DFT results

crystal; system; functional; remark; result
adsorbed CHCHCCHCH on Si-terminated NiSi2(111); -; r2SCAN+rVV10//rev-vdW-DF2; the same calculation in rev-vdW-DF2 missed its lab check; reaction energy of formation from gaseous CH4 and gaseous H2 6.28 eV
Ga on Al's site near the interface of amorphous Al2O3 on amorphous InGaZnO4; 0.3 Å into the amorphous InGaZnO4 from interface 1, at a site bonded to 5 O, Fermi level at the VBM of amorphous InGaZnO4, against α-Ga and fcc Al; r²SCAN; "one site in one model; not checked against measurements"; defect formation energy E_f for q = 0 3.05 eV
CHC(C)O adsorbed on Cu(111); -; optB88-vdW//rev-vdW-DF2; the same calculation in rev-vdW-DF2 missed its lab check; formation energy referenced to gas-phase CH4, H2O and H2 6.97 eV
substitutional N at the O site in a-InGaZnO with In:Ga:Zn = 4:2:3; for E_F at the conduction band minimum and ½N2 and ½O2 reservoirs, at the oxygen site formerly bound to gallium at 1.89 and 1.92 Å and indium at 2.29 and 2.30 Å; r²SCAN; "a learned potential made the glass; not checked against measurements, and a related check on crystals missed; one site in one model"; "E^f (q = +1) 4.83 eV; E^f (q = -1) 3.75 eV"
Ti(CH3) adsorbed on Si-terminated C49-TiSi2(021) (axes a < c < b); -; r2SCAN+rVV10//rev-vdW-DF2; the same calculation in rev-vdW-DF2 missed its lab check; formation energy with Ti(s), CH4(g) and H2(g) as reference states -0.54 eV
WF2 adsorbed on Si-terminated t-WSi2(112); -; optB88-vdW//rev-vdW-DF2; "the same calculation in rev-vdW-DF2 missed its lab check; some starts fell apart, so it may be short-lived"; formation energy with W(s), HF(g) and H2(g) as reference states -1.42 eV
interstitial O in amorphous InGaZnO4 (cooled at 270 K/ps); at a site where it rests at charge 0 as a peroxide ion, with O bonded to In at 2.18 Å, In at 2.21 Å, and O bonded to In at 2.11 Å, Fermi level at the conduction band minimum, against ½O2; HSE; "a learned potential made the glass; not checked against measurements, and a related check on crystals missed; one site in one model"; "E^f (q = 0) 0.92 eV; E^f (q = -2) -0.83 eV"
SiHOC(CH3)(CHC(CH3)(O)) on Ni(111); -; rev-vdW-DF2; this method missed its lab check; formation energy relative to CH4(g), H2O(g), SiH4(g) and H2(g) 2.64 eV
CCOH on Ru(0001); -; optB88-vdW//rev-vdW-DF2; the same calculation in rev-vdW-DF2 missed its lab check; formation energy referenced to gas-phase CH4, H2O and H2 2.58 eV
an O vacancy near the interface of SiO2 on 4H-SiC(11-20); 4.0 Å into the amorphous SiO2 from interface 2, at a site bonded to 2 Si, Fermi level at the VBM of 4H-SiC, against O2 molecules; HSE; "one site in one model; not converged with the cell's size; not checked against measurements"; "defect formation energy E_f for q = +2 4.17 eV; defect formation energy E_f for q = +1 5.32 eV"
Al(CH3CH(CH2)CH3)Cp adsorbed on Al-terminated Al3Ti(110); -; RPBE//rev-vdW-DF2; "the same calculation in rev-vdW-DF2 missed its lab check; some starts fell apart, so it may be short-lived"; formation energy with Al(s), CH4(g) and H2(g) as reference states 9.52 eV
substitutional Cl at the O site in a-InGaZnO with In:Ga:Zn = 1:2:1; at an O site originally bonded to Ga at 1.84 Å, Zn at 1.88 Å, Ga at 1.88 Å, Fermi level at the conduction band minimum, against ½Cl2 and ½O2; HSE06 (relaxed in HSE06); "a learned potential made the glass; not checked against measurements; one site in one model; may include the glass's own relaxation"; E^f (q = +1) 2.29 eV